Calculated properties

Compound & Symmetry & Case & Functional & E$_{unrelaxed}$ − E$_{relaxed}$ [eV] & Mean intra-island bond length [Å] & Average vertical distance above the clean terrace plane [Å] \\
\hline
Ru & P6$_3$/mmc & triangular 10-atom Ru island on the (0001) surface, non-reconstructed, single atomic layer continuing the substrate stacking, 6×6 surface unit cell, B-step terminated (triangular microfacets) & PBEsol & 1.80 & 2.584 & 2.02 \\